Computed values

CsKAcBiTe4 (space group P2/m) was studied in PBEsol, where its E_form equals -0.99 eV atom⁻¹.